Computed values

| formula | space group | system | functional | remark | result |
|---|---|---|---|---|---|
| scheelite LuNbO4 | I41/a | interstitial H | DD-RSH-CAM | - | transition level above valence band (+1/0) 4.82 eV; transition level below conduction band (+1/0) 1.65 eV; transition level above valence band (0/-1) 5.03 eV; transition level below conduction band (0/-1) 1.44 eV |
| BiSbTe3 | R3m, #160 | point defect H_{i} | r2SCAN+rVV10 with HSE06 band edges | further charges may be stable | transition level above valence band (+1/-1) 0.61 eV; transition level below conduction band (+1/-1) 0.03 eV |